Compound & Symmetry & Case & Functional & Remark & Formation enthalpy [eV] \\
\hline
hexagonal Ti$_4$SbN$_2$S & P$\bar{6}$m2 & neutral nitrogen-site vacancy, 32 atoms per supercell, pure elements as reference & DFT (LDA) & doubtful: it includes the strain energy of another functional's geometry & 4.99 \\